{"formula": "Br1 Cl2 H1 Na4", "sg": "P2/m", "xc": "DFT (PBEsol)", "formation enthalpy [eV per atom]": -1.35}
{"formula": "barium orthothiosilicate", "sg": "P2₁/m", "xc": "DFT (r2SCAN)", "formation enthalpy [eV per atom]": -1.92}
{"formula": "N4 Nb1 Ti2 Zr1", "sg": "Pmm2", "xc": "SevenNet-l3i5 (machine-learned potential)", "formation enthalpy [eV per atom]": -1.49}
{"formula": "Mg3 Nb2 Pt6 Ta1", "sg": "Cmmm", "xc": "hybrid DFT (HSE06)", "formation enthalpy [eV per atom]": -0.88}